{"compound": "YMn2Si3", "space_group": "Cmcm", "method": "r2SCAN", "energy of formation [eV per atom]": -0.47}
{"compound": "MnNi₁₅Ge₄", "space_group": "P4/mmm", "method": "r2SCAN", "energy of formation [eV per atom]": -0.23}